the reaction Ta(CH3)2Cl2* → Ta(CH3)Cl2* + CH3* on Al-terminated Al3Ta(110) by r2SCAN+rVV10//rev-vdW-DF2 (remark: the same calculation in rev-vdW-DF2 missed its lab check) → Ea from the adsorbed reactant 0.66 eV